crystal & symmetry & case & method & remark & result & observed \\
\hline
TlAlSiO4 & Pnma & - & r2SCAN & - & net spin moment 0.00 μB per atom & - \\
Ba2FeAs2 & Ibam & - & r2SCAN+rVV10 & - & density ρ 5.38 g/cm³; ΔE vs. competing phases 60 meV/atom; cohesive energy per atom 4.09 eV/atom; N(E$_{F}$) 0.08 per eV per atom & - \\
FeCsO$_{2}$ & P2$_{1}$2$_{1}$2$_{1}$ & transition: Néel & r2SCAN+U fit to orders, mean field & - & mean-field Néel temperature T_N from energy mapping 1385 K & - \\
NiNdAs & P6$_{3}$/mmc & - & PBE & 4f levels left out & calculated bandgap 0.00 eV & - \\
SrY2PdO5 & P4/mbm & - & r2SCAN+rVV10 & - & net spin moment 0.00 μB per atom & - \\
Sc$_{2}$KSbSe$_{2}$ & P-3m1 & - & r2SCAN & - & V/N 26.1 Å³ per atom & - \\
Ni$_{3}$S$_{2}$ & P3$_{2}$21 & - & r2SCAN & - & density ρ 6.13 g/cm³; ΔE vs. competing phases 133 meV/atom; cohesive energy per atom 4.27 eV/atom; N(E$_{F}$) 0.54 per eV per atom & Ni3S2 (R32): density 5.87 g/cm³, cohesive energy 4.3 eV per atom \\
Li$_{2}$MnO$_{6}$H$_{6}$ & P31c & - & r2SCAN & - & density ρ 2.66 g/cm³; ΔE vs. competing phases 66 meV/atom; cohesive energy per atom 3.96 eV/atom & - \\
Rb$_{4}$C$_{13}$N$_{2}$ & P2/m & - & r2SCAN+rVV10 & - & net spin moment 0.00 μB per atom & - \\
K2NiF4-type FeK$_{2}$F$_{4}$ & - & - & HSE06 & - & calculated bandgap 3.50 eV & - \\
alpha-Sn$_{2}$Pd & - & - & r2SCAN & - & net spin moment 0.00 μB per atom & - \\
rock-salt SrO & Fm-3m & start: HSE06 & derived from G0W0@HSE06 & - & E$_{g}$(G0W0) − E$_{g}$(HSE06) 1.27 eV & - \\